Calculated properties

## monoclinic Ni2Pd2GeSi3 (Pm), +0.75% isotropic strain within the (001) plane
GGA-PBEsol results
volume: 14 Å³/atom

## SrCaO2 (P4/mmm)
GGA-PBEsol results
remark: doubtful
mean electron effective mass: 0.54 m_e